Formula	Symmetry	System	Method	Remark	Result	expt.
ZrHf₄Co	P4/mmm, tetragonal	-	r2SCAN+SOC	-	D(E) averaged from about 0.2 eV below to about 0.2 eV above EF 1.048 states/eV per atom	-
Cd₂GeS₄	I4̄2m, tetragonal	-	GGA-PBEsol	-	C13 29.54 GPa; C33 43.06 GPa; C44 23.00 GPa; Poisson's ratio (Voigt–Reuss–Hill average) 0.308; speed of sound (longitudinal, polycrystalline) 3.564 km/s; polycrystalline shear wave velocity 1.878 km/s	-
YSc₃AlN₅	Imm2, orthorhombic	-	vdW-DF3-opt1	-	theoretical minimum direct energy gap 0.677 eV	-
VFeCoRh	Pmmm	-	MVS	doubtful	net magnetic moment μ 0.68 μB per atom	-
YLu₂Sc₃Pd₆	Immm, orthorhombic	-	PET-OMat-S (machine-learned potential)	-	volume per atom 19.5 A^3/atom	-
ordered MnCo₂Sn₀.₇₅Si₀.₂₅	R3̄m, rhombohedral	fixed Mn₄Co₈Ge₃Si cell	r²SCAN	-	D(E) averaged from about 0.4 eV below to about 0.4 eV above EF 0.298 states/eV per atom; spin polarization P close to the Fermi level 70.15 %; maximum site-projected spin moment 3.265 Bohr magnetons	-
Mo₂ZrVSe₈	Pmm2, orthorhombic	-	rVV10	-	E_f -0.67 eV atom⁻¹	-
C₄H₄GaI₃N₂	P1̄, triclinic	pressure: 6 GPa	DFT-LDA	-	theoretical band gap Eg 1.76 eV	-
ordered LiCNSe₀.₅S₀.₅	P1, triclinic	ordering with P1 symmetry, 56% of pairs unlike	HSE	-	energy relative to the Pm ordering -0.257 meV/atom	-
MgNi₂Te₃	P6₃22, hexagonal	-	PET-OMat-S (machine-learned potential)	-	volume per atom 21.1 A^3/atom	-
SbGaF₆	R3̄, rhombohedral	-	SevenNet-l3i5 (machine-learned potential)	without LO-TO splitting	maximum zone-center phonon frequency (no LO-TO splitting) 527 cm-1	-
MoTlOF₂	P4/mmm, tetragonal	-	GGA-PBEsol	doubtful	maximum site-projected spin moment 0.163 Bohr magnetons	-
BaSn	P6₃/mmc, hexagonal	-	mBEEF	-	E_f -0.59 eV atom⁻¹	-
Ca₂CdSeO₆	Fm3̄m, cubic	-	r²SCAN	-	volume per atom 12.3 A^3/atom	-
Sb₂S₃	R3̄c, rhombohedral	-	WC	-	theoretical band gap Eg 0.83 eV	Sb2S3 (orthorhombic, Pnma): band gap = 1.7 eV (300 K)
ordered LaCd₀.₅Zn₀.₅SbO	P4̄m2, tetragonal	-	HSE	-	theoretical band gap Eg 1.04 eV	-
VTaMnGe	F4̄3m, cubic	-	GGA-PBEsol	-	volume per atom 13.7 A^3/atom	-
C₆H₃I₂NSe₃	P1̄, triclinic	-	r2SCAN+D3(BJ)	-	E_f 0.21 eV atom⁻¹	-
Nb₅Ag	Cmmm, orthorhombic	uniaxial strain ε = +0.8% along [001]	SevenNet-l3i5 (machine-learned potential)	-	volume per atom 18.2 A^3/atom	-
Pb2HfNbO6	P4/mmm	-	r2SCAN+rVV10	doubtful	D(E) averaged from about 0.2 eV below to about 0.2 eV above EF 0.422 states/eV per atom	-
Cu₂HgSnSe₂Te₂	P1, triclinic	ordering with P1 symmetry, 50% of pairs unlike	r²SCAN	-	E_f -0.21 eV atom⁻¹	-
LiHg2InSe2S2	P-4	-	r²SCAN	-	theoretical minimum direct energy gap 1.021 eV	-
Ag2Al	Pmmn	-1.5% biaxial strain in the (001) plane	HSE	-	D(E) averaged from about 0.2 eV below to about 0.2 eV above EF 0.288 states/eV per atom	-
ScTiPbN	P-3m1	P-3m1 order with 17% unlike pairs	r²SCAN	-	volume per atom 16.2 A^3/atom	-